We ran LDA on a (001)-oriented TiO₂/ZrO₂ superlattice in the rutile structure (3 and 1 cation planes in turn, stress-free, space group Imma, the ideal rutile cell's axes a ≤ b) (remark: the same calculation in r2SCAN+rVV10 missed its lab check; undoped rutile TiO2 comes out much too soft) and found that its soft TO mode frequency for E ∥ a is 185 1/cm, its b-axis soft-mode frequency is 185 1/cm, its frequency of the c-polarised soft phonon is 75 1/cm, its fractional soft-mode contribution to ε_ion along a is 0.59, its soft-mode share of the b-axis lattice permittivity is 0.59 and its c-axis soft-mode contribution normalized to the c-axis ionic dielectric constant is 0.59.
We ran r2SCAN on polar orthorhombic (Pca21) HfO2 with Sc on 3.12% of the cation sites and H on 1.56% of the anion sites (stress-free, one quasi-random Hf31ScO63H cell, single domain, axis 1 the long one and 3 along the polarization as counted from fluorite) (remark: not checked against measurements) and found that its e33 is -1.20 C m⁻², its e31 is -1.75 C m⁻², its e32 is -1.42 C m⁻², its e15 is -0.29 C m⁻² and its e24 is 0.59 C m⁻².
We ran PBEsol on randomly distributed substitutional Mo on Ta sites in ditantalum nitride (Ta₂N) (P-3m1) (c = 3.0/100 per lattice site, or 5% relative to Ta sites only) and found that its r.m.s. atomic displacement √⟨u²⟩ relative to the lattice sites is 0.03 Å and its largest principal strain against the perfect crystal at equal volume (in any cell, uncertain by up to 2 points) is 0.4 %.
When the reaction SnH2* → Sn* + H2(g) (elimination from an adsorbed fragment; the group's H leaves with one of its own H atoms) bridging neighbouring atoms of two dimers in one row (Si and Si) on silicon (001)-2x1 passivated with hydrogen except at the sites involved (periodic cell with a 2.36 nm² cross section) is calculated with HSE06-D3(BJ)//r2SCAN+rVV10 with a ωB97M-V cluster correction (remark: not checked against measurements), the energy of reaction including desorption of the gaseous product is 0.31 eV and the reaction energy (to the adsorbed products, before desorption) is 0.54 eV.
We ran r2SCAN on a Zn atom (bonded to 4 O; 2.42 Å from the defect) at interstitial H (charge -1; as H on metal; nearest metals In at 1.8 Å, In at 2.3 Å, Zn at 2.4 Å, Zn at 3.0 Å and Zn at 3.1 Å) in amorphous indium gallium zinc oxide with an atomic ratio of In:Ga:Zn = 2:1:1 (remark: not checked against measurements; a learned potential made the glass; usually not the lowest form at this charge; without the cell's charged background, about 0.2 eV higher per unit of positive charge; with the core hole its sign may differ) and found that its initial-state ΔBE(Zn 1s) vs. the Zn mean in the defect-free film is 0.22 eV and its ΔEB(Zn 1s, initial state) with respect to the same site in the defect-free cell is 0.03 eV.
When a shorted capacitor of wurtzite AlN (0001) between Pt(111) electrodes (10 cation planes thick, fcc Pt strained to fit the film, abrupt single-domain model, at the interface that the polarization points toward) is calculated with r2SCAN+rVV10 (remark: not checked against measurements; an electrode reconstructed), the interfacial separation (outermost film cations to first electrode plane) is 2.37 Å, the first-layer buckling of the electrode is 0.13 Å, the Bader charge per unit area of the electrode half nearer the interface is -6.86 e/nm², the average net Bader charge of the outermost N in the film is -2.35 e and the height of the film's outermost N atom relative to its last cation plane is -0.60 Å.
We ran CCSD(T)//PBE0-D3(BJ) on the gas-phase reaction B(OMe)3 + HF → BF(OMe)2 + MeOH (remark: not checked against measurements) and found that its heat of reaction at 298 K (ΔH, negative if exothermic) is -8.9 kJ mol⁻¹.
We ran LAK on r2SCAN geometries on a Zn atom (bonded to 5 O; to 4 O without the defect; 3.13 Å from the defect) at interstitial H (charge -1; as H on metal; nearest metals Zn at 1.7 Å, Ga at 1.7 Å, Zn at 3.1 Å, Ga at 3.2 Å and Zn at 3.2 Å) in amorphous gallium zinc oxide with an atomic Ga:Zn ratio of 5:1 (remark: such values missed their lab check; a learned potential made the glass; usually not the lowest form at this charge; includes a lasting rearrangement of the glass) and found that its ⁶⁷Zn NQCC (C_Q) is 24.0 MHz.
We ran ωB97M-V//ωB97X-D3(BJ) on the gas-phase dissociation GaMe2(PH3)⁺ → GaMe2 + PH3⁺ (remark: not checked against measurements) and found that its energy of dissociation at 0 K is 4.88 eV.
When a Si atom (in ClH2Si; bonded to 2 H and Cl, and to Si of the surface) of the adsorbed product of the step Si-H* + SiH2Cl2 → Si-SiH2Cl* + HCl on Si₀.₅Ge₀.₅(100)-(2×1):H with one H per dimer atom (surface coverage 0.82 nm⁻²) is calculated with PBEsol ΔSCF on r2SCAN+rVV10 geometries (remark: not checked against measurements; one random arrangement of the alloy; the product may have lower forms), the Si 2p3/2 BE shift relative to gas-phase SiH₂Cl₂ (Si bonded to 2 H and 2 Cl) is -3.24 eV.
We ran B2GP-PLYP-D3(BJ)//ωB97X-D3(BJ) on the gas-phase dissociative ionization e⁻ + GaMe(OEt) → Ga(OEt) + CH3⁺ + 2 e⁻ (remark: not checked against measurements) and found that its minimum energy thermochemically required for the reaction at 0 K is 10.63 eV.
When a pair of neutral Ca and Bi atoms in vacuum (lowest-energy state found, μ > 0 for Bi(δ+) polarity) is calculated with scalar-relativistic r2SCAN, the dipole moment at a separation of 2.2 Å is -6.94 D, the dipole moment at a separation of 2.4 Å is -5.72 D and the dipole moment at a separation of 2.6 Å is -6.35 D.
When an O atom (bonded to 1 In, 1 Ga and 1 Zn; 1.88 Å from the defect) at interstitial H (charge -1; as a hydroxyl; nearest metals Zn at 2.2 Å, In at 2.4 Å, In at 2.6 Å, Ga at 2.7 Å and Zn at 3.2 Å) in amorphous In-Ga-Zn oxide (In:Ga:Zn = 4:1:1) is calculated with r2SCAN (remark: such values missed their lab check; a learned potential made the glass; the structure isn't a minimum in HSE06; metals trap two of the electrons, and in HSE06 such forms are almost never as stable as charge +1; includes a lasting rearrangement of the glass), the ¹⁷O C_Q is 5.42 MHz and the η (EFG) is 0.32.
We ran ωB97M-V//ωB97X-D3(BJ) on gaseous TaHF4 (name: tetrafluorohydridotantalum) (remark: not checked against measurements) and found that its vertical ionization energy is 12.94 eV, its adiabatic ionization energy (AIE) including structural rearrangement of the cation is 10.12 eV, its vertical electron affinity is 0.47 eV, its EA (adiabatic) is 1.21 eV and its anion vertical electron detachment energy (VEDE) is 2.23 eV.
We ran DD-r2SCAN on an Ag dopant on a Hf site in baddeleyite-type hafnia (net spin moment: 0 μB for charge +1, 1 μB for charge 0) (remark: one charge is never the lowest (negative U); the host also self-traps holes; such values missed their lab check) and found that its vertical photoionisation energy for hole release from charge state +1 is 3.37 eV.
When inward diffusion of H at the Si-terminated TaSi2(10-12) surface (1.0 H atoms/nm², from its most stable site on the surface to that up to 2.15 Å deep, no tunneling) is calculated with BEEF-vdW + harmonic transition-state theory on rescaled rev-vdW-DF2 geometries and vibrations (remark: not checked against measurements), the log₁₀[k(200 °C)/s⁻¹] is 2.3, the log₁₀[k(300 °C)/s⁻¹] is 4.2 and the log₁₀[k(400 °C)/s⁻¹] is 5.6.
We ran r2SCAN+rVV10 on polar orthorhombic (Pca21) HfO₂ with Al on 3.12% of the cation sites and Ta on 3.12% of the cation sites (stress-free, one Hf₃₀AlTaO₆₄ SQS, monodomain, 1 = long axis, 3 = polarization direction with fluorite as the nonpolar reference) (remark: not checked against measurements) and found that its d33 is -2.0 pm/V, its d31 is -3.9 pm/V, its d32 is -1.8 pm/V, its d15 is -3.4 pm/V, its d24 is 6.7 pm/V and its effective d33,f of a film clamped by its substrate, along c is -3.64 pm/V.
We ran r2SCAN+rVV10//rev-vdW-DF2 on RhF₆ on the mixed aluminum/rhodium-terminated RhAl (110) surface (remark: the same calculation in rev-vdW-DF2 missed its lab check on binding energies; some starts fell apart, so it may be short-lived) and found that its ΔG_ads (harmonic approximation, 200 °C, 10 Pa) is -4.84 eV, its ΔG_ads (harmonic approximation, 300 °C, 10 Pa) is -4.61 eV and its ΔG_ads (harmonic approximation, 400 °C, 10 Pa) is -4.38 eV.
We ran r2SCAN on V_O defect in amorphous InGaZnO₄ with a low density of 5.53 g/cm³ (averaged over the O sites of 1 In + 2 Zn type) (remark: a learned potential made the glass; not checked against measurements) and found that its relative site energy versus the average O site (q = +2) is -0.31 eV.
We ran PBEsol on the coincidence interface of NiAl(110) with Ru(0001) (8:15 interface supercell, azimuthal rotation 30°, misfit strain of -0.2% and -2.2% taken up by Ru) (remark: the same calculation in r2SCAN missed its lab check; an idealized interface) and found that its interfacial work of adhesion is 3.94 J m-2.
When a Fe interstitial in wurtzite aluminum nitride (charge q = 0, 2S = 2, n_def = 1×10²⁰ cm⁻³, direction-averaged) is calculated with r2SCAN + T-matrix and Boltzmann transport (remark: this method missed its lab check; leaves out scattering by the defect's spin or reorientation), the LTC at 300 K with a 20 nm boundary MFP is 27.2 W/(m K), the LTC at 300 K with a 100 nm boundary MFP is 53.9 W/(m K) and the LTC at 300 K with a 1000 nm boundary MFP is 86.8 W/(m K).
We ran HSE06 on Pca2₁ ZrO₂ with 6.25% Sm on cation sites, compensated by vacancies on 1.56% of O sites (zero stress, one Zr₃₀Sm₂O₆₃ special quasirandom structure (SQS)) and found that its tr(ε^S)/3 (static, relative) is 25.5, its εaa(0) at fixed strain, a being the long axis is 21.3, its κ along b (static, fixed strain) is 26.8 and its polar-axis (c) static dielectric constant, strain-clamped is 28.4.
When a N monomer on bare TiN(100) is calculated with transition-state theory on rev-vdW-DF2 (remark: the same calculation in r2SCAN+rVV10 missed its lab check on barriers; the prefactor is assumed, and may be tenfold off), the single-path hopping rate in the most favorable direction at 25 °C is 36 s⁻¹, the single-path hopping rate in the most favorable direction at 100 °C is 8100 s⁻¹, the single-path hopping rate in the most favorable direction at 250 °C is 4.3e+06 s⁻¹ and the single-path hopping rate in the most favorable direction at 400 °C is 1.5e+08 s⁻¹.
We ran HSE06 on a Zn dopant on a Si site in β-silicon nitride (charge 0, spin 1, about Cs symmetry, nucleus: N with 3 Si at 1.73 to 1.76 Å, 2.84 Å from the atom with the most spin, mean of 2 alike) and found that its isotropic ¹⁴N hfcc is 2.59 MHz, its ¹⁴N anisotropic hyperfine constant b (A∥ = a + 2b) is 2.18 MHz, its CQ(¹⁴N) is -1.61 MHz, its quadrupole asymmetry parameter is 0.04, its local spin population from Voronoi analysis is 0.074 electrons and its s-orbital spin population in the atom's PAW sphere is 0.003 electrons.